Calculated properties

## Bi on Ta's site in amorphous Ta75Si25, mean over sites
PBEsol on r2SCAN geometries results
remark: not checked against measurements; a learned potential made the glass; only 1 site gave a value; sites were chosen for an easy hop of the host's atom
barrier to hop into a neighbouring Ta vacancy: 0.15 eV
activation energy of the vacancy hop relative to Ta's own (barrier difference less binding): -0.95 eV

## rhenium in place of an tantalum atom in amorphous Ru₃₇Ta₃₇N₂₆, mean of the per-site values
RPBE on r2SCAN geometries results
remark: not checked against measurements; a learned potential made the glass; only 2 sites gave a value; sites were chosen for an easy hop of the host's atom
barrier to hop into a neighbouring Ta vacancy: 1.51 eV